Simulation summary

Measurements on bulk CdSnO3 (perovskite) find a band gap of 3.0 eV. The (010) face of CdSnO3 (P2_1/m, #11) (6.5 Å slab) was studied in HSEsol, where its computed E_gap equals 2.48 eV.
Within HSE06, RbKZnGe (Amm2) is found to have a computed E_gap of 0.64 eV.
The (101) surface of Mg5Zr4 (I4/mmm) (7.6 Å film) was studied in LDA, where its computed E_gap equals 0.00 eV.
Within DSH, CdHfO3 (R-3, #148) is found to have a computed E_gap of 5.46 eV.